Q: What does DFT-PBEsol give for LiCu3Au4 in I4/mmm?
A: The density of electronic states g(E) within roughly 0.2 eV on either side of the Fermi level is 0.272 states/eV per atom.